First-principles data

Q: What does HSE give for the nickel–vacancy pair moving on the magnesium sublattice in magnesium oxide [Fm-3m] (path: the lowest for long-range travel, charge -2) (remark: not checked against measurements)?
A: The migration barrier is 2.02 eV.

Q: What does optB86b-vdW on r2SCAN geometries give for aluminum diffusing by the vacancy mechanism in osmium [P63/mmc] (occupying the Os lattice site, associated with a missing Os atom) (remark: not checked against measurements)?
A: The barrier to migration parallel to the (001) plane is 2.92 eV, the upper-bound activation energy for migration in three dimensions is 2.98 eV, the energy of the highest solute–vacancy exchange transition state above the lowest-energy solute–vacancy pair is 0.82 eV and the vacancy–solute binding energy, positive for attraction is 0.37 eV.

Q: What does HSE give for diffusion of the As interstitial or interstitialcy along the Σ7 (321)[-111] symmetric tilt grain boundary in diamond-cubic Si (charge state 0) (remark: not checked against measurements)?
A: The migration energy along [-111] is 2.37 eV, the migration energy along [1-45] is 2.37 eV, the minimum migration barrier over directions, relative to the bulk value is 2.19 eV and the migration barrier in the easiest direction minus the bulk's, plus the segregation energy is -1.27 eV.

Q: What does RPBE give for silver vacancy hopping in silver [Fm-3m] (path: a nearest-neighbour hop)?
A: The migration barrier is 0.53 eV.

Task: estimate the optB86b-vdW on r2SCAN geometries result for interstitial cobalt (Co(i)) diffusion in TiAlN2 [I41/amd] (chemically ordered alloy) (remark: not checked against measurements).
Answer: migration energy along [100] 1.14 eV, migration barrier in all three dimensions 1.33 eV and highest saddle-point energy along the Co diffusion path relative to bulk Co 7.06 eV

Q: What does HSE06 on r2SCAN geometries give for interstitial cobalt (Co(i)) diffusion in divanadium nitride [P-31m] (remark: not checked against measurements; a hybrid on so coarse a k-mesh is unreliable in a metal)?
A: The barrier to migration parallel to the (001) plane is 1.65 eV.

Task: estimate the r²SCAN result for diffusion of the interstitial H along the (112)[1-10] symmetric tilt grain boundary in C11b WSi2 (remark: not checked against measurements).
Answer: migration energy along [1-10] 0.72 eV, migration energy along [11-1] 1.20 eV, minimum migration barrier over directions, relative to the bulk value 0.41 eV and migration barrier in the easiest direction minus the bulk's, plus the segregation energy -0.68 eV

Q: What does GGA-PBEsol give for the Al adatom on the La-terminated C15 Al2La(111) surface (unreconstructed) (remark: the same calculation in r2SCAN missed its lab check on pure metals' adatoms; another, rearranged cut of this plane is lower; this ideal face wouldn't be stable in equilibrium)?
A: The migration barrier is 0.38 eV and the activation energy for diffusion (formation + migration), stoichiometric crystal at 300 °C is 1.47 eV.

Q: What does r²SCAN give for interstitial aluminum (Al(i)) diffusion in sinoite (disilicon dinitride oxide) (path: the lowest for long-range travel along one line, charge +1) (remark: not checked against measurements)?
A: The migration barrier is 0.72 eV, the pressure derivative of the migration barrier, dE_m/dP is -0.2 Å3, the biaxial strain sensitivity of the activation energy for migration, (001) plane, tension positive is -50 meV/% and the dE_m/dε (uniaxial stress ∥ [100], tensile ε > 0) is 9 meV/%.

Task: estimate the HSE result for interstitial tungsten (W(i)) diffusion in θ-aluminum oxide (path: the lowest for long-range travel along one line, charge +2) (remark: not checked against measurements).
Answer: migration barrier 1.18 eV

Q: What does r²SCAN give for Al migration by the vacancy mechanism in TaN [P-6m2] (on N's site, paired with a vacancy of N) (remark: not checked against measurements; an upper bound; activation energies built on it missed their lab check)?
A: The barrier to migration parallel to the (001) plane is 4.19 eV, the upper-bound activation energy for migration in three dimensions is 5.77 eV and the energy of the highest solute–vacancy exchange transition state above the lowest-energy solute–vacancy pair is 1.18 eV.

Task: estimate the r²SCAN result for a ruthenium monovacancy (VRu) in ruthenium monosilicide [Pm-3m] (remark: this method missed its lab check on diffusion in compounds).
Answer: migration barrier 4.23 eV and activation energy for diffusion (formation + migration), stoichiometric crystal at 300 °C 4.69 eV

Q: What does optB86b-vdW on r2SCAN geometries give for Ru migration by the interstitial mechanism in MoSi2 [I4/mmm] (remark: not checked against measurements)?
A: The barrier to migration parallel to the (001) plane is 2.17 eV and the migration barrier in all three dimensions is 2.65 eV.

Task: estimate the GGA-PBEsol result for the platinum–vacancy pair moving on the molybdenum sublattice in bcc molybdenum (path: the lowest for long-range travel).
Answer: migration barrier 1.34 eV

Q: What does HSE06 on r2SCAN geometries give for aluminum diffusing by the vacancy mechanism in niobium nitride [P-6m2] (occupying the Nb lattice site, associated with a missing Nb atom) (remark: not checked against measurements; a hybrid on so coarse a k-mesh is unreliable in a metal; activation energies built on it missed their lab check)?
A: The barrier to migration parallel to the (001) plane is 2.61 eV.

Task: estimate the RPBE result for diffusion of the interstitial N along the Σ3 (111)[1-10] symmetric tilt grain boundary in CsCl-type NiAl (remark: not checked against measurements).
Answer: migration energy along [1-10] 0.90 eV, migration energy along [11-2] 0.90 eV, minimum migration barrier over directions, relative to the bulk value 0.50 eV and migration barrier in the easiest direction minus the bulk's, plus the segregation energy -0.58 eV

Task: estimate the GGA-PBEsol result for the Cu adatom on fcc Cu(111) (in a larger cell of 150 sites, ideal cut) (remark: the same calculation in r2SCAN missed its lab check).
Answer: migration barrier 0.05 eV

Task: estimate the HSE result for interstitial magnesium (Mg(i)) diffusion in rutile tin dioxide [P42/mnm] (path: the lowest for long-range travel along one line, charge +2) (remark: not checked against measurements).
Answer: migration barrier 0.29 eV, pressure derivative of the migration barrier, dE_m/dP 2.0 Å3, biaxial strain sensitivity of the activation energy for migration, (001) plane, tension positive -33 meV/% and dE_m/dε (uniaxial stress ∥ [100], tensile ε > 0) -7 meV/%

Task: estimate the r²SCAN result for diffusion of the Si self-interstitial along the coincidence interface of tetragonal WSi2(110) with Si-terminated 3C-SiC(111) (commensurate 4:9 interface supercell, rotated 0.2°, SiC strained -1.7%/-2.5%) (remark: this method missed its lab check; an idealized interface).
Answer: migration energy along [-111] 1.03 eV, migration barrier in the plane, perpendicular to [-111] 1.03 eV, minimum migration barrier over directions, relative to the bulk value 0.59 eV and migration barrier in the easiest direction minus the bulk's, plus the segregation energy -3.61 eV

Q: What does GGA-PBEsol give for diffusion of the Co vacancy in bulk CoSi2 (remark: the same calculation in r2SCAN missed its lab check)?
A: The migration energy is 2.56 eV.

Q: What does r²SCAN give for cobalt diffusing by the vacancy mechanism in RuTi [Pm-3m] (occupying the Ti lattice site, associated with a missing Ti atom) (remark: not checked against measurements; an upper bound; activation energies built on it missed their lab check)?
A: The migration barrier in all three dimensions is 2.77 eV and the energy of the highest solute–vacancy exchange transition state above the lowest-energy solute–vacancy pair is 2.23 eV.

Q: What does r²SCAN give for Cl migration by the interstitial mechanism in cubic BAs [F-43m] (path: the lowest for long-range travel, charge +1) (remark: not checked against measurements)?
A: The migration barrier is 1.62 eV, the pressure derivative of the migration barrier, dE_m/dP is 1.9 Å3, the strain derivative of the migration barrier for biaxial strain in the (001) plane (tensile positive), minimum over orientations is -104 meV/%, the rate of change of the diffusion barrier with equibiaxial tensile strain in the (001) plane, highest value over orientations is 130 meV/%, the min. dE_m/dε over orientations (uniaxial stress ∥ [110], tensile ε > 0) is -98 meV/% and the max. dE_m/dε over orientations (uniaxial stress ∥ [110], tensile ε > 0) is 88 meV/%.

Q: What does RPBE on r2SCAN geometries give for interstitial silver (Ag(i)) diffusion in ditantalum nitride [P-31m] (remark: not checked against measurements)?
A: The barrier to migration parallel to the (001) plane is 1.21 eV, the migration barrier in all three dimensions is 2.74 eV and the highest saddle-point energy along the Ag diffusion path relative to bulk Ag is 8.93 eV.

Task: estimate the HSE06 on r2SCAN geometries result for silver diffusing by the vacancy mechanism in titanium nitride [Fm-3m] (occupying the N lattice site, associated with a missing N atom) (remark: not checked against measurements; a hybrid on so coarse a k-mesh is unreliable in a metal; activation energies built on it missed their lab check).
Answer: migration barrier in all three dimensions 3.36 eV